Calculated properties

bixbyite indium sesquioxide (space group Ia-3), Al_In–W_In complex, charge state +3, C1 symmetry / PBEsol at r2SCAN's lattice / bond length Al-O (the shortest at the defect): 1.835 Å